{"compound": "MgHgPb2P4", "space_group": "I-4", "method": "DFT (r2SCAN)", "isotropic shear modulus μ (Hill approximation) [GPa]": 25.60, "Hill Young's modulus EH [GPa]": 66.61, "elastic tensor component C11 [GPa]": 76.30, "elastic tensor component C12 [GPa]": 46.04, "elastic tensor component C13 [GPa]": 44.79, "elastic tensor component C33 [GPa]": 77.63}
{"compound": "Sn3Cl2Br4", "space_group": "P-3m1", "method": "rev-vdW-DF2", "threshold energy for strong absorption (10 per micrometer) [eV]": 3.025, "R(589 nm) [%]": 21.46, "n(589 nm)": 2.726, "extinction coefficient at 589 nm": 0.018, "n(193 nm)": 0.776, "extinction coefficient at 193 nm": 1.875}